Within DFT-PBEsol, V(O)⁰ (site 3 of 4) in KSO4 (P-1, triclinic) (24-atom supercell, elemental reference states) is found to have a formation energy E_f of 2.45 eV.
Ni(i)⁰ in Co2NiTe4 (I41/amd, tetragonal) (28-atom supercell, elemental reference states) was studied in hybrid DFT (HSE06) (remark: doubtful: it includes the strain energy of another functional's geometry), where its formation energy E_f equals 0.26 eV.